First-principles data

| Formula | Space group | Functional | Number of electrons in occupied 5d states per La atom | Number of electrons in occupied 4f states per La atom | Centroid of the occupied La 4f PDOS (E_VBM = 0) [eV] | Number of electrons in occupied 6d states per U atom | Number of electrons in occupied 5f states per U atom | Centroid of the occupied U 5f PDOS (E_VBM = 0) [eV] |
|---|---|---|---|---|---|---|---|---|
| Na3LaU2Te6 | C2/m | r²SCAN+rVV10 | 1.9 | 0.2 | -2.02 | 2.0 | 3.2 | -0.25 |